Simulation summary

* α-quartz SiO2 (space group P3221), vacancy of Si next to interstitial H, charge -3, atom: O with 1 H at 1.06 Å and 1 Si at 1.58 Å, 1.1 Å from the defect: DFT-r2SCAN net Bader charge on O in the ground state -1.52 e, defect-induced change in the Bader charge on oxygen 0.10 e
* bare (-111) surface of monoclinic HfO₂, O atom (bonded to H and C, and to Hf of the surface) of intact adsorbed acetic acid, coverage 0.76 × 10¹⁴ cm⁻²: r2SCAN on r2SCAN+rVV10 geometries (remark: at best metastable, as a reacted form is lower) net Bader charge of the oxygen atom in the ground state -1.16 e, Bader charge on O in the core-hole state, including the charge of the hole -0.76 e, increase in the adsorbate's Bader electron population with the core hole (an overestimate of the charge transfer) 0.26
* hydroxyl-covered (0001) face of alpha-Al₂O₃ bearing 15.3 bridged OH groups per square nanometre, surface O atom (bonded to H and 2 Al, and to Al of the adsorbate; level with the adsorbate-free surface's top heavy atom; one of 2 alike) beside the adsorbed product of the step O-H* + AlMe2Cl → O-AlMeCl* + CH4, coverage 0.73 × 10¹⁴ cm⁻²: r2SCAN on r2SCAN+rVV10 geometries (remark: the product may have lower forms) net Bader charge of the oxygen atom in the ground state -1.49 e, Bader charge on O in the core-hole state, including the charge of the hole -0.98 e, difference between the highest and lowest initial-state O 1s shifts of like atoms 0.14 eV